First-principles data

* GeSi5 (space group P21/m), (010) surface, 7.7 Å film, hydrogen-capped: DFT-PBEsol surface energy referenced to the bulk and molecular H<sub>2</sub> 0.191 J/m^2